1. ordered Hf₀.₂₅Ti₀.₇₅O₂ (No. 3), neutral Ti monovacancy (site 3 of 3), 24-atom supercell, referenced to the pure elements: GGA-PBE (remark: doubtful: it includes the strain energy of another functional's geometry) defect formation energy 15.88 eV
2. rock-salt HfN (No. 225): GGA-PBEsol density of states within about 0.4 eV of the Fermi level 0.302 states/eV per atom
3. GeSi2 (C2/m), (001) surface, 4.5 Å film, hydrogen-capped: DFT-LDA ionization energy 4.89 eV
4. (110)-oriented α-CsCl surface, 23.0 Å thick layer: GGA-PBE (remark: doubtful) theoretical band gap 4.76 eV; vs experimental value: bulk CsCl (CsCl type, Pm-3m): band gap 8.3 eV (mostly low-temperature values)
5. Zr₃N₂ (No. 12): PET-MAD-S 1.6 (machine-learned potential) volume 15.0 Å³/atom
6. alpha-MoCl₃, sheet, 1 layer thick: HSE06@PBE electron affinity 4.26 eV
7. (112̄0)-oriented HfSiC₂ surface (No. 186), 6.7 Å thick layer: GGA-PBEsol surface energy 1.74 J/m2
8. SnPtS2Se2 (Pm): GGA-PBE (remark: doubtful: the gap is so narrow that the bands may be inverted) mean electron mass 0.66 m_e
9. NbWS₄ (No. 187), W-site Sb, sublattice concentration 1/4: PBE+D3(BJ) (remark: doubtful) density of states within about 0.4 eV of the Fermi level 0.477 states/eV per atom
10. GaAlO₃ (No. 160), sheet, 1 layer thick: PBE+D3(BJ) energy of formation -2.28 eV/atom
11. In₆PAs₅ (No. 156), neutral In monovacancy (site 1 of 6), 36 atoms/cell: GGA-PBEsol mean outward shift of the defect site's first shell of neighbours -0.231 Å, largest shift of a host atom 0.556 Å
12. (100)-oriented ZrO₂ surface (No. 29), 5.3 Å thick layer: HSE06@PBE electron affinity 2.89 eV; vs experimental value: ZrO2 (phase not stated): electron affinity 2.4 eV